Computed values

Task: estimate the r2SCAN meta-GGA result for an O atom (neighbours Ga at 1.98 Å (which has 4 O), In at 2.10 Å (5 O), Zn at 2.14 Å (4 O), In at 2.18 Å (5 O); 2.45 Å from the defect) at interstitial H (charge -1; as H on metal; nearest metals Zn at 1.7 Å, Ga at 1.8 Å, Zn at 2.7 Å, Ga at 2.9 Å and Zn at 3.0 Å) in amorphous InGaZnO4 (remark: not checked against measurements; a learned potential made the glass; usually not the lowest form at this charge; without the cell's charged background, about 0.2 eV higher per unit of positive charge; with the core hole its sign may differ).
Answer: initial-state O 1s binding-energy shift (relative to its element's mean in the defect-free film) 0.06 eV and initial-state O 1s binding-energy shift (relative to the same atom without the defect) -0.71 eV

Task: estimate the r2SCAN meta-GGA result for an O atom (bonded to 3 Ga; 2.11 Å from the defect) at interstitial H (charge +1; as a hydroxyl; nearest metals Ga at 2.4 Å, Zn at 2.4 Å, Ga at 2.6 Å, Ga at 3.1 Å and Ga at 3.2 Å) in amorphous Ga-Zn oxide (Ga:Zn = 5:1) (remark: not checked against measurements; a learned potential made the glass; without the cell's charged background, about 0.2 eV higher per unit of positive charge; with the core hole its sign may differ).
Answer: initial-state O 1s binding-energy shift (relative to its element's mean in the defect-free film) 0.36 eV and initial-state O 1s binding-energy shift (relative to the same atom without the defect) 0.40 eV

Q: What does r2SCAN meta-GGA give for an O atom (bonded to 3 In and 1 Zn; 2.85 Å from the defect) at interstitial H (charge -1; as a hydroxyl; nearest metals In at 2.5 Å, In at 2.6 Å, In at 2.7 Å, Zn at 2.8 Å and In at 2.8 Å) in amorphous In-Ga-Zn oxide (In:Ga:Zn = 3:1:1) (remark: not checked against measurements; a learned potential made the glass; metals trap two of the electrons, and in HSE06 such forms are almost never as stable as charge +1; includes a lasting rearrangement of the glass; without the cell's charged background, about 0.2 eV higher per unit of positive charge; with the core hole its sign may differ)?
A: The initial-state O 1s binding-energy shift (relative to its element's mean in the defect-free film) is 0.11 eV and the initial-state O 1s binding-energy shift (relative to the same atom without the defect) is -0.36 eV.

Task: estimate the r2SCAN meta-GGA result for an O atom (bonded to 1 In, 1 Ga and 2 Zn; 3.27 Å from the defect) at an O vacancy holding one H (charge +1; as H on metal; the missing O was bonded to 1 In, 1 Ga and 1 Zn; nearest metals Ga at 1.8 Å, In at 2.3 Å, Zn at 2.6 Å, Ga at 3.3 Å and Zn at 3.5 Å) in amorphous 2:1:1 indium-gallium-zinc oxide (remark: not checked against measurements; a learned potential made the glass; without the cell's charged background, about 0.2 eV higher per unit of positive charge; with the core hole its sign may differ).
Answer: initial-state O 1s binding-energy shift (relative to its element's mean in the defect-free film) 0.14 eV and initial-state O 1s binding-energy shift (relative to the same atom without the defect) 0.22 eV

Q: What does r2SCAN meta-GGA give for an O atom (bonded to 4 In; 3.03 Å from the defect) at an O vacancy holding one H (charge +1; as H on metal; the missing O was bonded to 2 In and 1 Ga; nearest metals Ga at 1.9 Å, In at 2.0 Å, In at 2.1 Å, Ga at 3.4 Å and In at 3.6 Å) in amorphous In-Ga-O with In:Ga = 2:1 (remark: not checked against measurements; a learned potential made the glass; without the cell's charged background, about 0.2 eV higher per unit of positive charge; with the core hole its sign may differ)?
A: The initial-state O 1s binding-energy shift (relative to its element's mean in the defect-free film) is -0.22 eV and the initial-state O 1s binding-energy shift (relative to the same atom without the defect) is 0.00 eV.

Task: estimate the r2SCAN meta-GGA result for an O atom (bonded to 3 In; 3.61 Å from the defect) at an O vacancy (charge 0; the missing O was bonded to 3 In and 1 Zn; nearest metals In at 1.7 Å, In at 2.1 Å, Zn at 2.4 Å, In at 2.7 Å and Zn at 3.1 Å) in amorphous 4:2:3 indium-gallium-zinc oxide (remark: not checked against measurements; a learned potential made the glass; it may ionize in a larger cell; with the core hole its sign may differ).
Answer: initial-state O 1s binding-energy shift (relative to its element's mean in the defect-free film) -0.34 eV and initial-state O 1s binding-energy shift (relative to the same atom without the defect) -0.18 eV

Q: What does r2SCAN meta-GGA give for an O atom (bonded to 4 Zn; 3.78 Å from the defect) at an O vacancy holding one H (charge -1; as H on metal; the missing O was bonded to 2 Ga and 2 Zn; nearest metals Ga at 1.3 Å, Zn at 1.8 Å, Zn at 2.0 Å, Zn at 3.1 Å and Ga at 3.6 Å) in amorphous 1:3:6 indium-gallium-zinc oxide (remark: not checked against measurements; a learned potential made the glass; metals trap two of the electrons, and in HSE06 such forms are almost never as stable as charge +1; includes a lasting rearrangement of the glass; without the cell's charged background, about 0.2 eV higher per unit of positive charge; with the core hole its sign may differ)?
A: The initial-state O 1s binding-energy shift (relative to its element's mean in the defect-free film) is -0.03 eV and the initial-state O 1s binding-energy shift (relative to the same atom without the defect) is -0.19 eV.

Task: estimate the r2SCAN meta-GGA result for an O atom (bonded to 1 Ga and 3 Zn; 2.57 Å from the defect) at interstitial H (charge -1; as H on metal; nearest metals Zn at 1.7 Å, Ga at 1.7 Å, Zn at 2.3 Å, Zn at 2.7 Å and Ga at 3.1 Å) in amorphous 4:1:1 indium-gallium-zinc oxide (remark: not checked against measurements; a learned potential made the glass; usually not the lowest form at this charge; without the cell's charged background, about 0.2 eV higher per unit of positive charge; with the core hole its sign may differ).
Answer: initial-state O 1s binding-energy shift (relative to its element's mean in the defect-free film) 0.29 eV and initial-state O 1s binding-energy shift (relative to the same atom without the defect) 0.01 eV

Task: estimate the r2SCAN meta-GGA result for an O atom (bonded to 2 In and 2 Zn; 3.09 Å from the defect) at an O vacancy holding two H (charge +2; as one H on metal and a hydroxyl; the missing O was bonded to 2 In and 2 Zn; nearest metals In at 2.2 Å, In at 2.6 Å, Zn at 2.7 Å, Zn at 3.0 Å and In at 3.8 Å) in amorphous 2:1:2 indium-gallium-zinc oxide (remark: not checked against measurements; a learned potential made the glass; the structure isn't a minimum in HSE06; without the cell's charged background, about 0.2 eV higher per unit of positive charge; with the core hole its sign may differ).
Answer: initial-state O 1s binding-energy shift (relative to its element's mean in the defect-free film) 0.47 eV and initial-state O 1s binding-energy shift (relative to the same atom without the defect) 0.41 eV

Task: estimate the r2SCAN meta-GGA result for an O atom (bonded to 1 In and 2 Ga; 3.45 Å from the defect) at an O vacancy (charge +2; the missing O was bonded to 2 In, 1 Ga and 1 Zn; nearest metals Ga at 2.1 Å, In at 2.3 Å, Zn at 2.5 Å, In at 2.7 Å and Ga at 3.6 Å) in amorphous 1:3:2 indium-gallium-zinc oxide (remark: not checked against measurements; a learned potential made the glass; includes a lasting rearrangement of the glass; without the cell's charged background, about 0.2 eV higher per unit of positive charge; with the core hole its sign may differ).
Answer: initial-state O 1s binding-energy shift (relative to its element's mean in the defect-free film) -0.12 eV and initial-state O 1s binding-energy shift (relative to the same atom without the defect) 0.11 eV

Task: estimate the r2SCAN meta-GGA result for an O atom (bonded to 3 In and 1 Zn; 3.19 Å from the defect) at an O vacancy (charge 0; the missing O was bonded to 3 In; nearest metals In at 2.0 Å, In at 2.1 Å, In at 2.3 Å, In at 2.9 Å and Zn at 3.2 Å) in amorphous 10:1:1 indium-gallium-zinc oxide (remark: not checked against measurements; a learned potential made the glass; it may ionize in a larger cell; with the core hole its sign may differ).
Answer: initial-state O 1s binding-energy shift (relative to its element's mean in the defect-free film) 0.31 eV and initial-state O 1s binding-energy shift (relative to the same atom without the defect) 0.05 eV

Q: What does r2SCAN meta-GGA give for an O atom (bonded to 2 Ga and 1 Zn; 2.81 Å from the defect) at interstitial H (charge -1; as H on metal; nearest metals Zn at 1.6 Å, Ga at 2.2 Å, Ga at 2.4 Å, Ga at 2.9 Å and Ga at 3.0 Å) in amorphous Ga-Zn-O with Ga:Zn = 1:1 (remark: not checked against measurements; a learned potential made the glass; usually not the lowest form at this charge; without the cell's charged background, about 0.2 eV higher per unit of positive charge; with the core hole its sign may differ)?
A: The initial-state O 1s binding-energy shift (relative to its element's mean in the defect-free film) is 0.10 eV and the initial-state O 1s binding-energy shift (relative to the same atom without the defect) is 0.00 eV.